Calculated properties

5-layer stack of WSe2 in AbA BcB CaC AbA CaC stacking, site order: bottom to top, uppercase = anion by rev-vdW-DF2 with spin-orbit coupling (remark: not checked against measurements) → VBM at Γ relative to the vacuum level above -5.023 eV, layer 1 character of the valence-band maximum (bottom layer = 1) 1 %, layer 2 character of the valence-band maximum (bottom layer = 1) 10 %, layer 3 character of the valence-band maximum (bottom layer = 1) 34 %, layer 4 character of the valence-band maximum (bottom layer = 1) 44 %, layer 5 character of the valence-band maximum (bottom layer = 1) 11 %